Calculated properties

Compound	Case	Functional	Remark	Result
NiAl(110) (clean surface)	surface Ni atom (bonded to 6 Al and 3 Ni, and to N of the adsorbate; 0.1 Å below the adsorbate-free surface's top heavy atom) beside intact adsorbed N2O, areal coverage of 1.08 per square nanometer	r2SCAN ΔSCF on r2SCAN+rVV10 geometries	its lab check passed, but had no case like this; at best metastable, as a reacted form is lower	binding energy of the Ni 2p3/2 photoemission line (zero at the Fermi level, calibrated using one measured line) 852.62 eV; EB(Ni 2p3/2) − EB(substrate Ni 2p3/2) -0.25 eV; initial-state component of the Ni 2p3/2 binding energy shift with respect to the substrate line -0.16 eV; final-state contribution to the Ni 2p3/2 core-level shift relative to the substrate peak -0.09 eV
clean (010)-oriented NiSi surface (Pnma convention, b shorter than a and c)	surface Ni atom (bonded to 4 Si, and to Cl of the adsorbate; 0.1 Å above the adsorbate-free surface's top heavy atom) beside reacted SiCl4 (split into Cl3Si (on Ni and Si) and Cl (on Si)), areal coverage of 0.89 per square nanometer	RPBE ΔSCF on r2SCAN+rVV10 geometries	its lab check passed, but had no case like this; the thin slab distorts; the surface is metastable, as it has a lower form; its calibration, in a metal, may not carry over; other products may be lower	binding energy of the Ni 2p3/2 photoemission line (zero at the Fermi level, calibrated using one measured line) 852.81 eV